DFT results

| Compound | Method | Remark | Result |
|---|---|---|---|
| silicon with an a-Lu₀.₈Ti₀.₂O₁.₆ overlayer | r2SCAN with hybrid band edges | a learned potential made the glass; this method failed its lab check | electron barrier height 1.556 eV; hole barrier height 2.899 eV |
| thallium (0001) in contact with magnesium carbonate (101̄4) (calcite structure) | r2SCAN+rVV10 | this method failed a lab check: a work of adhesion's change between two substrates | separation work 0.30 J/m²; work of adhesion (capped at twice the metal surface energy) 0.30 J/m²; θ_c 112 degrees |
| AlWO₄ (201̄)/ruthenium diantimonide (010) interface | r2SCAN+rVV10 | - | ideal work of separation (W_sep) 0.70 J/m²; d_min (film–substrate) 2.03 Å; interface dipole potential 0.46 eV |
| P6/mmm YSi2(10-10) on P213 RuSi(110) | r2SCAN+rVV10 | - | d_min (film–substrate) 2.29 Å; interface dipole potential -0.66 eV |